rutile (TiO₂), Hᵢ, charge 0, spin 1/2, about C1 symmetry, nucleus: Ti with 6 O at 1.90 to 2.01 Å, 3.56 Å from the atom with the most spin
functional: r2SCAN on HSE06 geometries
remark: hardly checked against measurements for such a metal; the orbital term is left out, and may be large; in a test radical the isotropic part was over 25% off the all-electron value
axial ⁴⁷Ti hyperfine coupling b (A∥ = a + 2b): -0.51 MHz

monoclinic HfO2 (P21/c), Ti on Hf's site next to interstitial H, charge 0, spin 1/2, about C1 symmetry, nucleus: Ti with 7 O at 2.08 to 2.20 Å and 1 H at 2.20 Å, part of the defect and with the most spin
functional: PBEsol on HSE06 geometries
remark: transition-metal guests' couplings missed their lab check; the orbital term is left out, and may be large
axial ⁴⁷Ti hyperfine coupling b (A∥ = a + 2b): 15.1 MHz

GaN, Tiᵢ, charge +3, spin 1/2, about Cs symmetry, nucleus: Ti with 6 N at 1.83 to 2.68 Å and 5 Ga at 2.46 to 2.58 Å, part of the defect and with the most spin
functional: DD-PBE0 on HSE06 geometries
remark: transition-metal guests' couplings missed their lab check; the orbital term is left out, and may be large
axial ⁴⁷Ti hyperfine coupling b (A∥ = a + 2b): 14.3 MHz

β-Si3N4 (P63/m), interstitial Ti, charge 0, spin 1, about Ci symmetry, nucleus: Ti with 6 N at 2.44 to 2.46 Å and 6 Si at 2.71 to 2.81 Å, part of the defect and with the most spin
functional: DD-PBE0 on HSE06 geometries
remark: transition-metal guests' couplings missed their lab check; this charge is never the stable one; the orbital term is left out, and may be large
axial ⁴⁷Ti hyperfine coupling b (A∥ = a + 2b): 3.74 MHz